Simulation summary

[rev-vdW-DF2] clean nickel (111) surface, ordered monolayer of the carboxylic acid C5H10O2 (R-COOH → RCOO* + ½ H2, R = butyl), 5.5 molecules per nm², 2 per cell (remark: not checked against measurements; uncertain by about 0.2 μB): Δμ_spin of the ferromagnetic slab (coated − uncoated) = 0.1 μB per molecule